DFT results

According to rev-vdW-DF2, Co(iPr-dad)2 adsorbed on Co/Si-terminated CoSi(100) precovered with 5.1 Cl per nm² (1.56 nm² cell, iPr-dad: 1,4-diisopropyl-1,4-diazabutadiene) has a longest C-C bond length in the adsorbate of 1.53 Å, a maximum Co–N bond distance in the adsorbate of 1.94 Å and a maximum C–N bond distance in the adsorbate of 1.48 Å.
At the r2SCAN+rVV10 level, the reaction Si-O + HCl → Si-Cl + H-O of one molecule with one Si-O bond in low-density SiO₂ glass (for cleavage of one 1.62 Å bond selected for a low transition-state energy, where the attacked Si has 4 O neighbors and the departing O has 2 Si neighbors, with an Si–O–Si angle of 123°) (remark: the glass is a bond-switching model; the attacked bond doesn't fully break) shows a computed supercell bandgap at the Γ point in the transition state of 5.50 eV and a computed Eg(Γ) of the product cell of 5.52 eV.
According to rev-vdW-DF2, Ru(CO)2 adsorbed on Ru(0001) precovered with 3.9 N per nm² (1.02 nm² cell) (remark: this method missed its lab check on clean surfaces; a ligand is bound by another atom than usual; the search may have missed a lower arrangement of the layer) has an E_ads − E_ads(clean surface), positive if weaker of 0.52 eV.
At the DD-PBE0 on HSE06 geometries level, a Ti-for-Al substitution in wurtzite AlN in P6₃mc (charge 0, spin 1/2, about Cs symmetry, nucleus: Ti with 4 N at 1.96 to 2.06 Å, part of the defect and with the most spin) shows a Voronoi spin population of the atom of 0.869 electrons.
At the RPBE//rev-vdW-DF2 level, the surface reaction CH₃CH(CH₃)OH_ads → CH₃C(CH₃)OH_ads + H_ads on Mo(110) with 2.9 × 10¹⁴ cm⁻² of preadsorbed (CH₃)₃CN (1.75 nm² of surface per periodic cell) shows an energy of the activated complex relative to the reactant in the gas phase of 2.75 eV.
According to HSE06 on r2SCAN geometries, an O atom (bonded to 4 In; 2.60 Å from the defect) at an O vacancy holding two H (charge +2; as one H on metal and a hydroxyl; the missing O was bonded to 4 In; nearest metals In at 2.1 Å, In at 2.3 Å, In at 2.5 Å, In at 2.6 Å and Ga at 3.3 Å) in amorphous In-Ga-Zn oxide (In:Ga:Zn = 4:1:1) (remark: such values missed their lab check; a learned potential made the glass) has a ¹⁷O C_Q of -3.05 MHz.
According to PBEsol on r2SCAN geometries, Be diffusion via vacancies in Mo₃Al in Pm3̄n (from Be_Mo plus V_Mo, ground-state pair has Be moved to the Al sublattice, rich-limit chemical potentials from the elements or vanishing vacancy formation energy, competing compounds neglected) (remark: the same calculation in r2SCAN missed its lab check; an upper bound; diffusion in real samples may be far faster) has a diffusion activation energy at the equilibrium vacancy concentration under Mo-rich conditions of 5.44 eV and a diffusion activation energy at the equilibrium vacancy concentration under Al-rich conditions of 5.12 eV.
According to DFT (r2SCAN), a Ga atom (with a share of the trapped electrons; neighbours O at 1.85, 1.88 and 1.97 Å; nearest metal Ga at 2.65 Å; 1.42 Å from the defect) at an O vacancy (charge 0; the missing O was bonded to 2 Ga and 1 Zn; nearest metals Ga at 1.4 Å, Ga at 1.5 Å, Zn at 2.1 Å, Zn at 3.1 Å and Ga at 3.1 Å) in amorphous Ga-Zn oxide (Ga:Zn = 2:1) (remark: such values missed their lab check; a learned potential made the glass) has a ⁷¹Ga quadrupole coupling constant (C_Q) of 21.5 MHz and an asymmetry parameter of the nuclear quadrupole interaction of 0.18.